Simulation summary

r2SCAN+rVV10 run on SnPbNa2 (R3m, #160) finished: volume = 30.6 Å³/atom
r2SCAN run on LaB2N3 (Cm, #8) (remark: without LO-TO splitting) finished: highest zone-center phonon frequency = 1168 cm-1
r2SCAN run on LuCsO2 (R-3m, #166) finished: net magnetic moment = 0.00 μB/atom
r2SCAN+rVV10 run on Y3Si2C2 (Cmmm, #65) finished: formation energy = -0.64 eV/atom